Calculated properties

According to DD-PBE0 on HSE06 geometries, La on Hf's site next to Zr on Hf's site in monoclinic HfO2 (P21/c) (charge +2, spin 3/2, about C1 symmetry, nucleus: Hf with 7 O at 2.00 to 2.30 Å, 7.45 Å from the atom with the most spin) (remark: the isotropic part lacks core polarization) has an isotropic ¹⁷⁷Hf hyperfine coupling a of -7.58 MHz and an axial ¹⁷⁷Hf hyperfine coupling b (A∥ = a + 2b) of 0.41 MHz.